First-principles data

Formula  System  Theory  Remark  Result
4L-WS$_{2}$ (AbA CaC AbA BcB)  anion positions in capital letters, lowest atomic plane first  rev-vdW-DF2  not checked against measurements  spacing between the facing atomic planes of layers 1 and 2 (from the bottom) 3.052 Å; spacing between the facing atomic planes of layers 2 and 3 (from the bottom) 3.050 Å; spacing between the facing atomic planes of layers 3 and 4 (from the bottom) 3.051 Å
4-layer stack of BN in Ab Bc Ab Ba stacking  anion positions in capital letters, lowest atomic plane first  optB86b-vdW  not checked against measurements  spacing between the facing atomic planes of layers 1 and 2 (from the bottom) 3.258 Å; spacing between the facing atomic planes of layers 2 and 3 (from the bottom) 3.247 Å; spacing between the facing atomic planes of layers 3 and 4 (from the bottom) 3.271 Å
5-layer stack of WSe2 in AbA BcB CaC AcA CaC stacking  anion positions in capital letters, lowest atomic plane first  rev-vdW-DF2  not checked against measurements  spacing between the facing atomic planes of layers 1 and 2 (from the bottom) 3.185 Å; spacing between the facing atomic planes of layers 2 and 3 (from the bottom) 3.185 Å; spacing between the facing atomic planes of layers 3 and 4 (from the bottom) 3.178 Å; spacing between the facing atomic planes of layers 4 and 5 (from the bottom) 3.178 Å
5-layer stack of MoS2 in AbA CaC AbA BcB CaC stacking  anion positions in capital letters, lowest atomic plane first  optB86b-vdW  not checked against measurements  spacing between the facing atomic planes of layers 1 and 2 (from the bottom) 3.037 Å; spacing between the facing atomic planes of layers 2 and 3 (from the bottom) 3.036 Å; spacing between the facing atomic planes of layers 3 and 4 (from the bottom) 3.034 Å; spacing between the facing atomic planes of layers 4 and 5 (from the bottom) 3.036 Å